Computed values

* Sc6CuSb2 (space group P-62m, hexagonal): r2SCAN colour CIELAB (L*) 69, colour CIELAB (a*) 3, colour CIELAB (b*) 4, colour CIELAB (C*) 5
* Ca3IrCu (space group Pmmn): r2SCAN colour CIELAB (L*) 75, colour CIELAB (a*) -2, colour CIELAB (b*) 6, colour CIELAB (C*) 6
* La3Pd2Ga9 (space group Immm, orthorhombic): r2SCAN colour CIELAB (L*) 83, colour CIELAB (a*) -2, colour CIELAB (b*) 5, colour CIELAB (C*) 6
* V2AlB6 (space group P6/mmm, hexagonal): r2SCAN colour CIELAB (L*) 78, colour CIELAB (a*) 2, colour CIELAB (b*) 1, colour CIELAB (C*) 2
* La4MgGa2 (space group R-3m, rhombohedral): r2SCAN colour CIELAB (L*) 79, colour CIELAB (a*) 0.00, colour CIELAB (b*) -5, colour CIELAB (C*) 5
* HfAlB4 (space group Immm, orthorhombic): r2SCAN colour CIELAB (L*) 76, colour CIELAB (a*) -2, colour CIELAB (b*) 2, colour CIELAB (C*) 3
* CaNiPdGa2 (space group I-4m2, tetragonal): r2SCAN colour CIELAB (L*) 82, colour CIELAB (a*) -1, colour CIELAB (b*) 6, colour CIELAB (C*) 7
* YZrZn10 (space group Pmmm, orthorhombic): r2SCAN colour CIELAB (L*) 77, colour CIELAB (a*) -1, colour CIELAB (b*) -1, colour CIELAB (C*) 1
* BaSrAu2 (space group P4/mmm, tetragonal): r2SCAN colour CIELAB (L*) 69, colour CIELAB (a*) 0.00, colour CIELAB (b*) 29, colour CIELAB (C*) 29
* SrCaInAl (space group F-43m, cubic): r2SCAN colour CIELAB (L*) 80, colour CIELAB (a*) 4, colour CIELAB (b*) -5, colour CIELAB (C*) 6
* ScTi2GaN (space group P4/mmm, tetragonal): r2SCAN colour CIELAB (L*) 77, colour CIELAB (a*) -1, colour CIELAB (b*) -3, colour CIELAB (C*) 3
* PtGaAl (space group F-43m, cubic): r2SCAN colour CIELAB (L*) 93, colour CIELAB (a*) -8, colour CIELAB (b*) 27, colour CIELAB (C*) 28
* Sr2CuAu3Sb4 (space group P-4m2, tetragonal): r²SCAN+rVV10 colour CIELAB (L*) 74, colour CIELAB (a*) -1, colour CIELAB (b*) -2, colour CIELAB (C*) 2
* CaAu4Zn2Al (space group R-3m): r2SCAN colour CIELAB (L*) 85, colour CIELAB (a*) 4, colour CIELAB (b*) -2, colour CIELAB (C*) 5
* Y2Ni7Zn3 (space group P2/m, monoclinic): r2SCAN colour CIELAB (L*) 83, colour CIELAB (a*) -2, colour CIELAB (b*) 5, colour CIELAB (C*) 5
* La4Al3O10 (space group I4/mmm, tetragonal): r2SCAN colour CIELAB (L*) 39, colour CIELAB (a*) 1, colour CIELAB (b*) -5, colour CIELAB (C*) 6
* LaAuGa3 (space group I4mm, tetragonal): r2SCAN colour CIELAB (L*) 81, colour CIELAB (a*) 1, colour CIELAB (b*) 3, colour CIELAB (C*) 4
* Sc3Ni2Ga7 (space group Cmmm, orthorhombic): r2SCAN colour CIELAB (L*) 76, colour CIELAB (a*) 2, colour CIELAB (b*) 2, colour CIELAB (C*) 3
* TiPtGa2 (space group P4/mmm): r2SCAN colour CIELAB (L*) 77, colour CIELAB (a*) -1, colour CIELAB (b*) 6, colour CIELAB (C*) 6
* Ba2ScMg2Bi4 (space group C2/m, monoclinic): r²SCAN+rVV10 colour CIELAB (L*) 70, colour CIELAB (a*) 0.00, colour CIELAB (b*) -4, colour CIELAB (C*) 4
* Zr2SnGeTe2 (space group P-4m2, tetragonal): r2SCAN colour CIELAB (L*) 75, colour CIELAB (a*) 0.00, colour CIELAB (b*) 1, colour CIELAB (C*) 1
* Ti5NbRh6 (space group Immm, orthorhombic): r2SCAN colour CIELAB (L*) 79, colour CIELAB (a*) 3, colour CIELAB (b*) 4, colour CIELAB (C*) 5
* LaYPd2Ga2 (space group P-3m1): r2SCAN colour CIELAB (L*) 74, colour CIELAB (a*) 4, colour CIELAB (b*) 11, colour CIELAB (C*) 11
* AgGe4Te5 (space group I4/mmm): r²SCAN+rVV10 colour CIELAB (L*) 90, colour CIELAB (a*) 1, colour CIELAB (b*) -1, colour CIELAB (C*) 2
* Ag8Ga6Sn (space group R-3, rhombohedral): r2SCAN colour CIELAB (L*) 91, colour CIELAB (a*) 0.00, colour CIELAB (b*) 2, colour CIELAB (C*) 2
* Nb3CrRu2 (space group Cmmm, orthorhombic): r2SCAN colour CIELAB (L*) 83, colour CIELAB (a*) 0.00, colour CIELAB (b*) 4, colour CIELAB (C*) 4
* Ti2RuIr (space group P4/mmm, tetragonal): r2SCAN colour CIELAB (L*) 78, colour CIELAB (a*) 1, colour CIELAB (b*) -4, colour CIELAB (C*) 4
* In4SbAs3 (space group P-43m, cubic): r²SCAN+rVV10 colour CIELAB (L*) 68, colour CIELAB (a*) 1, colour CIELAB (b*) 2, colour CIELAB (C*) 3
* Ca5Zn4Sn (space group P4/mmm, tetragonal): r2SCAN colour CIELAB (L*) 80, colour CIELAB (a*) -1, colour CIELAB (b*) 2, colour CIELAB (C*) 3
* Ag6Zn5In (space group Cmmm): r2SCAN colour CIELAB (L*) 87, colour CIELAB (a*) 1, colour CIELAB (b*) 2, colour CIELAB (C*) 3
* Pt12Cu3Ga (space group P4/mmm, tetragonal): r2SCAN colour CIELAB (L*) 87, colour CIELAB (a*) 0.00, colour CIELAB (b*) 5, colour CIELAB (C*) 5
* NiRh2Zn (space group P4/mmm, tetragonal): r2SCAN colour CIELAB (L*) 83, colour CIELAB (a*) 5, colour CIELAB (b*) 1, colour CIELAB (C*) 5